4H-silicon carbide (No. 186), Fe(i), 4H stacking, roughly C3v configuration with charge 0 and electron spin 1
functional: r2SCAN on HSE06 geometries
summed spin population Σρ(C): 0.41 electrons
summed spin population Σρ(Fe): 1.50 electrons
summed spin population Σρ(Si): 0.09 electrons